Simulation summary

An In atom (with a share of the trapped electrons; neighbours O at 2.15, 2.18 and 2.19 Å; nearest metal Ga at 2.77 Å; 1.6 Å from the defect) at an O vacancy (charge 0; the missing O was bonded to 1 In and 1 Ga; nearest metals In at 1.6 Å, Ga at 1.6 Å, In at 3.2 Å, Zn at 3.6 Å and Ga at 3.8 Å) in low-density non-crystalline InGaZnO4 (mass density 4.75 g/cm³) was studied in LAK on r2SCAN geometries (remark: such values missed their lab check, which had only other elements; a learned potential made the glass), where its ¹¹⁵In NQCC (C_Q) equals -316 MHz and its EFG tensor asymmetry equals 0.66.